Computed values

Compound  Space group  System  Theory  Result
6H-SiC  -  +2.4% biaxial strain in the (11-20) plane, other dimensions held  GFN1-xTB (tight binding)  energy relative to the unstrained cell 19.63 meV/atom; mean in-plane stress, positive in tension 11.06 GPa
rocksalt PbSe  -  -2.4% biaxial strain in the (001) plane  PBEsol+SOC  energy relative to the unstrained cell 16.78 meV/atom; mean in-plane stress, positive in tension -4.214 GPa
zincblende GaAs  -  +2.4% uniaxial strain along [110], other dimensions held  DFT (PBEsol)  energy relative to the unstrained cell 4.863 meV/atom; uniaxial stress, positive in tension 2.990 GPa
GaBAs2  R3m  -0.75% biaxial strain in the (0001) plane  revPBE  energy relative to the unstrained cell 1.251 meV/atom; mean in-plane stress, positive in tension -1.365 GPa